With PBE0-D3(BJ)//ωB97X-D3(BJ), we obtain for the gas-phase dissociation PtOCl2 → PtOCl + Cl (remark: not checked against measurements; a ground state's spin is unsure) a bond dissociation energy at 0 K of 2.22 eV. Calculations on TeHCl → TeH + Cl (gas phase) with CCSD(T)//ωB97X-D3(BJ) (remark: not checked against measurements) yield a bond dissociation energy at 0 K of 2.44 eV. With PBE0-D3(BJ)//ωB97X-D3(BJ), we obtain for the gas-phase dissociation SrH → Sr + H (remark: not checked against measurements) a bond dissociation energy at 0 K of 1.76 eV. With B2GP-PLYP-D3(BJ)//ωB97X-D3(BJ), we obtain for the gas-phase dissociation Nb(NtBu)F3 → Nb(NtBu)F2 + F (remark: not checked against measurements) a bond dissociation energy at 0 K of 6.21 eV. Calculations on the gas-phase dissociation SiCpF2 → SiF2 + Cp with PBE0-D3(BJ)//ωB97X-D3(BJ) (remark: not checked against measurements) yield a bond dissociation energy at 0 K of 1.17 eV. Calculations on the gas-phase dissociation AsH2(NEtMe) → AsH(NEtMe) + H with r2SCAN-D4//ωB97X-D3(BJ) (remark: not checked against measurements) yield a bond dissociation energy at 0 K of 2.71 eV. Calculations on the gas-phase dissociation MoMe(CO) → MoMe + CO with B2GP-PLYP-D3(BJ)//ωB97X-D3(BJ) (remark: not checked against measurements) yield a bond dissociation energy at 0 K of 0.98 eV. With B2GP-PLYP-D3(BJ)//ωB97X-D3(BJ), we obtain for the separation of gas-phase Se(OH) into neutral Se and OH fragments (remark: not checked against measurements) a bond dissociation energy at 0 K of 2.76 eV. Calculations on the gas-phase dissociation Si(NEt2) → Si + NEt2 with B2GP-PLYP-D3(BJ)//ωB97X-D3(BJ) (remark: not checked against measurements) yield a bond dissociation energy at 0 K of 3.89 eV. With B2GP-PLYP-D3(BJ)//ωB97X-D3(BJ), we obtain for the gas-phase dissociation CuCp(NMe3) → Cu(NMe3) + Cp (remark: not checked against measurements) a bond dissociation energy at 0 K of 3.39 eV. With ωB97M-V//ωB97X-D3(BJ), we obtain for the gas-phase dissociation SiH3(OAc) → SiH3 + OAc (remark: not checked against measurements) a bond dissociation energy at 0 K of 4.95 eV. With B2GP-PLYP-D3(BJ)//ωB97X-D3(BJ), we obtain for gas-phase Pt(PF₃)₄ fragmentation yielding Pt(PF₃)₃ and PF₃ (remark: not checked against measurements) a bond dissociation energy at 0 K of 1.40 eV. With B2GP-PLYP-D3(BJ)//ωB97X-D3(BJ), we obtain for the gas-phase dissociation hfac → CF3CCHC(O)CF3 + O (parent molecule: the neutral radical of the hexafluoroacetylacetonato ligand) (remark: not checked against measurements) a bond dissociation energy at 0 K of 5.21 eV. With PBE0-D3(BJ)//ωB97X-D3(BJ), we obtain for RhCl₂Br → RhCl₂ + Br (gas phase) (remark: not checked against measurements; a ground state's spin is unsure) a bond dissociation energy at 0 K of 1.58 eV. Calculations on gas-phase BH₃(CO) fragmentation yielding BH₃ and CO with r2SCAN-D4//ωB97X-D3(BJ) (remark: not checked against measurements) yield a bond dissociation energy at 0 K of 1.48 eV. Calculations on SiHFClI → SiFClI + H (gas phase) with PBE0-D3(BJ)//ωB97X-D3(BJ) (remark: not checked against measurements) yield a bond dissociation energy at 0 K of 3.65 eV. Calculations on the gas-phase dissociation BH3(PMe3) → BH2(PMe3) + H with r2SCAN-D4//ωB97X-D3(BJ) (remark: not checked against measurements) yield a bond dissociation energy at 0 K of 3.75 eV. With PBE0-D3(BJ)//ωB97X-D3(BJ), we obtain for the gas-phase dissociation WOBr → WBr + O (remark: not checked against measurements) a bond dissociation energy at 0 K of 7.32 eV. Calculations on the gas-phase dissociation HfOI2 → HfOI + I with r2SCAN-D4//ωB97X-D3(BJ) (remark: not checked against measurements) yield a bond dissociation energy at 0 K of 3.59 eV. With PBE0-D3(BJ)//ωB97X-D3(BJ), we obtain for CoHCl → CoCl + H (gas phase) (remark: not checked against measurements) a bond dissociation energy at 0 K of 2.65 eV. Calculations on the gas-phase dissociation GaMe3(C2H4) → GaMe3 + C2H4 with r2SCAN-D4//ωB97X-D3(BJ) (remark: not checked against measurements) yield a bond dissociation energy at 0 K of 0.25 eV. With PBE0-D3(BJ)//ωB97X-D3(BJ), we obtain for the gas-phase dissociation RuOF4 → RuOF3 + F (remark: not checked against measurements) a bond dissociation energy at 0 K of 2.82 eV. With B2GP-PLYP-D3(BJ)//ωB97X-D3(BJ), we obtain for bond breaking in a free SBr molecule to give neutral S and Br atoms (remark: not checked against measurements) a bond dissociation energy at 0 K of 2.40 eV. Calculations on NbO₂Cl → NbOCl + O (gas phase) with CCSD(T)//ωB97X-D3(BJ) (remark: not checked against measurements; some of this molecule's thresholds have a large triples correction) yield a bond dissociation energy at 0 K of 6.88 eV. Calculations on the gas-phase dissociation BCl2 → BCl + Cl with CCSD(T)//ωB97X-D3(BJ) (remark: not checked against measurements) yield a bond dissociation energy at 0 K of 3.29 eV. With ωB97M-V//ωB97X-D3(BJ), we obtain for the gas-phase dissociation Rh(MeCp)(C4H6) → Rh(C4H6) + MeCp (ligand: butadiene) (remark: not checked against measurements) a bond dissociation energy at 0 K of 4.23 eV. With B2GP-PLYP-D3(BJ)//ωB97X-D3(BJ), we obtain for gas-phase RuF(CO)₄ fragmentation yielding RuF(CO)₃ and CO (remark: not checked against measurements) a bond dissociation energy at 0 K of 1.08 eV. Calculations on the gas-phase dissociation AsH(NMe2) → AsH + NMe2 with ωB97M-V//ωB97X-D3(BJ) (remark: not checked against measurements) yield a bond dissociation energy at 0 K of 2.34 eV. Calculations on CH₂OH → HCHO + H (gas phase) (parent molecule: hydroxymethyl radical) with PBE0-D3(BJ)//ωB97X-D3(BJ) (remark: not checked against measurements) yield a bond dissociation energy at 0 K of 1.35 eV. Calculations on MnO₂ → MnO + O (gas phase) with PBE0-D3(BJ)//ωB97X-D3(BJ) (remark: not checked against measurements) yield a bond dissociation energy at 0 K of 3.85 eV. Calculations on the gas-phase dissociation TeMe(SMe) → TeMe + SMe with B2GP-PLYP-D3(BJ)//ωB97X-D3(BJ) (remark: not checked against measurements) yield a bond dissociation energy at 0 K of 2.11 eV. Calculations on the gas-phase dissociation ZrCpH3 → ZrCpH2 + H with ωB97M-V//ωB97X-D3(BJ) (remark: not checked against measurements) yield a bond dissociation energy at 0 K of 3.09 eV.